DFT (LDA) run on tetragonal ordered CdS₀.₅Se₀.₂₅Te₀.₂₅ (space group I4̄, no. 82) finished: bulk modulus = 57 GPa
hybrid DFT (HSE06) run on AlNbO4 (space group Pnc2), +0.8% uniaxial strain along [100] (remark: without LO-TO splitting) finished: highest zone-center phonon frequency = 895 cm-1